DFT results

With r2SCAN meta-GGA, we obtain for Ru2Si (P63/mmc) a heat of formation of -0.1 eV/atom.
Calculations on tetragonal ZrTiFe2Ir2Ga2 (P-4m2, tetragonal) with PET-OMat-S (machine-learned potential) yield a heat of formation of -0.6 eV/atom.
With r2SCAN meta-GGA, we obtain for rhombohedral Li4CuBr5 (R3m, rhombohedral) a heat of formation of -1.6 eV/atom.
With r2SCAN meta-GGA, we obtain for HfTi2Ni4Sb4 (Ama2) a heat of formation of -0.6 eV/atom.
Calculations on Co2Ni2GaSb (P-6m2) with MACE-MPA-0 (machine-learned potential) yield a heat of formation of -0.1 eV/atom.
With LAK, we obtain for rhombohedral Mg3Ga2O6 (R3m, rhombohedral) (remark: doubtful: it includes the strain energy of another functional's geometry) a heat of formation of -2.6 eV/atom.
Calculations on monoclinic Al3Cu7 (Cm, monoclinic) with BEEF-vdW (remark: doubtful: it includes the strain energy of another functional's geometry) yield a heat of formation of -0.1 eV/atom.
With r²SCAN+rVV10, we obtain for CeNiCd (P-62m) a heat of formation of -0.2 eV/atom.
Calculations on monoclinic Na3BrI2 (Cm, monoclinic) (Cm configuration, 50% heteroatomic pairs) with PET-OMat-S (machine-learned potential) yield a heat of formation of -1.4 eV/atom.
With HSE06 hybrid DFT, we obtain for TaNbW2 (Pmmm) (remark: doubtful: it includes the strain energy of another functional's geometry) a heat of formation of -0.1 eV/atom.
Calculations on Mn4CoPtNi4 (P4/m) with DFT (PBEsol) (remark: not the ground state) yield a heat of formation of 0.0 eV/atom.
With PET-OMat-S (machine-learned potential), we obtain for Pt3Zn2Sn (P-3m1) a heat of formation of -0.4 eV/atom.